DFT results

## Mg₄Cs₈SbAs₃I₄ (No. 1)
LDA results
mean Sb–neighbor distance (2 nearest neighbors): 2.724 angstrom